DFT results

Compound	Case	Theory	Remark	Result
amorphous gallium zinc oxide with an atomic Ga:Zn ratio of 1:5	Zn atom (neighbours O at 1.88, 1.89 and 1.93 Å; nearest metal Zn at 2.64 Å; 2.19 Å from the defect) at an O vacancy (charge +2; the missing O was bonded to 1 Ga and 2 Zn; nearest metals Zn at 2.2 Å, Zn at 2.3 Å, Ga at 2.7 Å, Ga at 3.1 Å and Zn at 3.3 Å)	LAK ΔSCF on r2SCAN geometries	not checked against measurements; a learned potential made the glass; includes a lasting rearrangement of the glass; without the cell's charged background, about 0.2 eV higher per unit of positive charge	zinc 2p core-level binding energy minus its mean value in the film without defects 0.90 eV
amorphous 2:1:3 indium-gallium-zinc oxide	Zn atom (neighbours O at 1.94, 1.97, 2.10, 2.20 and 2.30 Å; nearest metal Zn at 2.48 Å), quenched sample no. 4, free of defects	LAK ΔSCF on r2SCAN geometries	not checked against measurements; a learned potential made the glass	zinc 2p core-level binding energy minus its mean value in the film without defects -0.29 eV
HfO2 on In3GaZn2O8 (both amorphous)	Zn atom (bonded to 5 O at 1.97 to 2.08 Å; bonded to the added O; 0.4 Å into the amorphous In3GaZn2O8 from the interface) at interstitial O (charge -2; 0.8 Å into the amorphous In3GaZn2O8 from the interface) in a stack	HSE06 ΔSCF	atoms' shifts narrowly missed their lab check; one small model of the interface; includes a wider rearrangement of the stack	Zn 2p chemical shift from the average binding energy in the bulk-like region of the amorphous In3GaZn2O8 in the absence of the defect -0.63 eV
amorphous In-Ga-Zn oxide (In:Ga:Zn = 1:2:1)	metal with a share of the trapped electrons at interstitial H (charge -1; with two electrons trapped on metals)	HSE06 ΔSCF on r2SCAN geometries	not checked against measurements; a learned potential made the glass; without the cell's charged background, about 0.2 eV higher per unit of positive charge; some sites may ionize in a larger cell; some sites include a lasting rearrangement of the glass; most sites are probably less stable than at charge +1	mean Zn 2p core-level binding-energy shift over 10 Zn sites (relative to the Zn mean in the defect-free film) -0.29 eV; lowest shift in Zn 2p core-electron binding energy (ΔCEBE) among 10 zinc sites, measured from the zinc mean in the defect-free film -0.72 eV; Eb(Zn 2p, highest of 10 Zn sites) − Eb(Zn 2p, defect-free film mean) 0.15 eV
amorphous gallium zinc oxide with an atomic Ga:Zn ratio of 1:2	Zn atom (with a share of the trapped electrons; neighbours O at 1.96, 2.03 and 2.06 Å; nearest metal Zn at 2.40 Å; 1.92 Å from the defect) at an O vacancy holding one H (charge -1; as H on metal; the missing O was bonded to 1 Ga and 3 Zn; nearest metals Zn at 1.8 Å, Zn at 1.9 Å, Zn at 1.9 Å, Ga at 2.3 Å and Zn at 3.2 Å)	HSE06 ΔSCF on r2SCAN geometries	not checked against measurements; a learned potential made the glass; metals trap two of the electrons, and in HSE06 such forms are almost never as stable as charge +1; without the cell's charged background, about 0.2 eV higher per unit of positive charge	zinc 2p core-level binding energy minus its mean value in the film without defects -0.27 eV